Task: estimate the PBEsol ΔSCF on r²SCAN+rVV10 geometries result for a surface O atom (bonded to H and Si, and to Hf of the adsorbate; level with the adsorbate-free surface's top heavy atom) beside the adsorbed product of the step O-Hf(C5H5)(NMe2)2* → O-Hf(C5H5)(NMeCH2)* + HNMe2 (earlier: HfCp(NMe2)3 binds at O-H and loses NMe2 as HNMe2) on α-cristobalite SiO2(101) with 4.9 single silanols per nm² (coverage 0.61 per nm²) (remark: its lab check passed, but had no case like this; the product may have lower forms).
Answer: core-level O 1s binding energy (from the vacuum level of the adsorbate-free surface, calibrated to one measured line) 539.33 eV and core-level O 1s binding-energy shift (relative to the substrate's own line) 1.39 eV

Q: What does HSE06 ΔSCF on r²SCAN+rVV10 geometries give for a surface O atom (bonded to 3 Al; 3.0 Å below the adsorbate-free surface's top heavy atom) beside reacted SiMeCl3 (split into CH3Cl2Si (on O) and Cl (with no bond to the surface)) on amorphous Al₂O₃ bearing 7.2 OH groups per square nanometer (coverage 0.90 × 10¹⁴ cm⁻²) (remark: its lab check passed, but had no case like this; one small patch, and a learned potential made the glass; the surface is metastable, as it has a lower form; other products may be lower)?
A: The core-level O 1s binding energy (from the vacuum level of the adsorbate-free surface, calibrated to one measured line) is 535.68 eV and the core-level O 1s binding-energy shift (relative to the substrate's own line) is -0.31 eV.

Task: estimate the PBEsol ΔSCF on r²SCAN+rVV10 geometries result for a surface O atom (bonded to 2 H and Hf; donating an H bond to O; 1.2 Å below the adsorbate-free surface's top heavy atom) beside reacted Si(nPr)Cl3 (split into C3H7Cl2Si (on O) and Cl (on Hf)) on amorphous HfO2 with 6.7 OH per nm² (coverage 0.84 per nm²) (remark: its lab check passed, but had no case like this; one small patch, and a learned potential made the glass; other products may be lower).
Answer: core-level O 1s binding energy (from the vacuum level of the adsorbate-free surface, calibrated to one measured line) 538.02 eV and core-level O 1s binding-energy shift (relative to the substrate's own line) 3.51 eV

Q: What does HSE06 ΔSCF on r²SCAN+rVV10 geometries give for a surface O atom (bonded to 4 Zr; 2.6 Å below the surface's top heavy atom; one of 4 alike) of bare (001) surface of monoclinic ZrO₂ (remark: its lab check passed, but had no case like this; the surface is metastable, as it has a lower form)?
A: The core-level O 1s binding energy (from the vacuum level, calibrated to one measured line) is 535.79 eV and the core-level O 1s binding-energy shift (relative to the substrate's own line) is 0.11 eV.